Simulation summary

Formula & Case & Method & Remark & Result \\
\hline
bcc W(100) under a thin melt-quenched SiC layer & layer of 44 atoms per nm², mean of 2 samples, 161 Å² surface cell & r²SCAN + Boltzmann transport & this method missed its lab check; a learned potential made the layer; the bare face reconstructs in this cell & surface diffuseness 1 − p (0 = fully specular) 0.552; (ρ − ρ$_{bulk}$)·d per surface of a thick film 10.74 μΩ cm nm \\
C54 TiSi2(001) roughened by a compact island of about half a monolayer of its own atoms & 157 Å² surface cell, with a the shortest axis and c the longest & PBEsol + Boltzmann transport & the same calculation in r2SCAN missed its lab check on pure metals; the bare face reconstructs in this cell & surface diffuseness 1 − p (0 = fully specular) 0.751; ⟨Δρ·d⟩ per surface, average over current directions, thick film 12.40 μΩ cm nm; resistivity increase due to surface scattering times film thickness, per surface, for thick films carrying current along [100] 13.42 μΩ cm nm; resistivity increase due to surface scattering times film thickness, per surface, for thick films carrying current along [010] 11.36 μΩ cm nm \\
(110)-oriented FCC copper surface with roughness from 0.75 ML of random on-lattice Cu adatoms & mean of 2 samples, 108 Å² surface cell & LAK + Boltzmann transport & the same calculation in r2SCAN missed its lab check & surface diffuseness 1 − p (0 = fully specular) 0.275; ⟨Δρ·d⟩ per surface, average over current directions, thick film 3.62 μΩ cm nm; resistivity increase due to surface scattering times film thickness, per surface, for thick films carrying current along [1$\bar{1}$0] 3.23 μΩ cm nm; resistivity increase due to surface scattering times film thickness, per surface, for thick films carrying current along [001] 4.02 μΩ cm nm \\
Al-terminated θ-CuAl2(001) with a flat, clean surface & primitive surface cell & r²SCAN + Boltzmann transport & this method missed its lab check on pure metals & surface diffuseness 1 − p (0 = fully specular) 0.180; (ρ − ρ$_{bulk}$)·d per surface of a thick film 3.58 μΩ cm nm; diffuse scattering fraction 1 - p before relaxation (0 for specular scattering) 0.180; resistivity size-effect coefficient per surface, Δρ × t, thick-film limit, diffuse limit (p = 0) 19.90 μΩ cm nm \\